Computed values

[GGA-PBEsol] zinc-blende ZnS (No. 216), (1 1 0) surface plane, 15.1 Å slab: surface energy = 0.5 J m-2
[GGA-PBE] TiMo (P21/m), (001) surface, 20.2 Å film: average nearest-neighbor distance ⟨d_NN⟩ = 2.608 Å, distance between the top and bottom atomic planes of the slab = 18.63 Å, shortest interatomic distance = 2.456 Å